DFT results

Crystal, Symmetry, Case, Functional, Result
YGaP2, P3m1, -, PBE, lowest zone-center optical phonon frequency (negative if imaginary) 46.83 cm^-1
Zr3Te2S, "R32, #155", ε_biax = -0.8% in the (0001) plane, PET-OMat-S (machine-learned potential), lowest zone-center optical phonon frequency (negative if imaginary) 110.2 cm^-1
SrHfCO, "P3m1, #156", -, PBEsol, lowest zone-center optical phonon frequency (negative if imaginary) 100.9 cm^-1
Na2FBr, "R-3m, #166", same cell size and shape as Na2FCl, PBEsol, lowest zone-center optical phonon frequency (negative if imaginary) 130.1 cm^-1; average high-frequency dielectric constant 2.675
NiAs-type NiTe, P63/mmc, -2% uniaxial strain along [0001], LDA, lowest zone-center optical phonon frequency (negative if imaginary) 99.68 cm^-1
Pt2Al3, P-3m1, "-2.4% biaxial strain in the (0001) plane, other dimensions held", PBEsol, lowest zone-center optical phonon frequency (negative if imaginary) 123.9 cm^-1
BaBe3O4, "P-62c, #190", same cell size and shape as SrBe3O4, PBE, lowest zone-center optical phonon frequency (negative if imaginary) 90.86 cm^-1; average high-frequency dielectric constant 3.388; long-wavelength index of refraction (isotropic average) 1.841; birefringence n∥ − n⊥ relative to the optic axis 0.024
In2Hf2O7, "C2/m, #12", -, LDA, lowest zone-center optical phonon frequency (negative if imaginary) -33.14 cm^-1
ZrO2, P42/nmc, +1.2% biaxial strain in the (001) plane, optB88-vdW, lowest zone-center optical phonon frequency (negative if imaginary) 72.20 cm^-1
MoSSe, -, sheet, PBE+rVV10L, lowest zone-center optical phonon frequency (negative if imaginary) 201.2 cm^-1
MoIrSi, F-43m, -, LDA, lowest zone-center optical phonon frequency (negative if imaginary) 250.5 cm^-1
alpha-Zn3P2, "P4_2/nmc, #137", -, PET-OMat-S (machine-learned potential), lowest zone-center optical phonon frequency (negative if imaginary) 17.11 cm^-1